Q: What does DFT-PBEsol give for WPd7 (I4/mmm)?
A: The density of states N(E) averaged over approximately EF ± 0.4 eV is 0.838 states/eV per atom, the Voigt–Reuss–Hill shear modulus is 87.47 GPa, the polycrystalline Young's modulus (Hill) is 232.0 GPa, the C11 is 309.2 GPa, the C12 is 177.3 GPa and the C13 is 183.9 GPa.